Computed values

crystal	case	functional	remark	base-10 logarithm of the uptake rate on Mo(110) relative to SiO2 at 150 °C	base-10 logarithm of the uptake rate on Mo(110) relative to SiO2 at 250 °C
bare Mo(110) versus amorphous SiO2 with 4.1 OH per nm²	initial uptake of bis(cyclopentadienyl)dihydridomolybdenum after the inhibitor bis(dimethylamino)dimethylsilane (100 Pa; a layer with a one-molecule gap in each cell wherever it stays), precursor at 10 Pa	transition-state theory on rev-vdW-DF2//r2SCAN+rVV10 (no better than guessing on published processes)	this method missed its lab check on sticking probabilities; first steps on ideal surfaces, not a film's selectivity; one patch of a glass that a learned potential made; the slab has a lower form; this approach missed its lab check on selectivity; uptake on Mo(110) may be too high; uptake on SiO2 is rough	28.3	23.7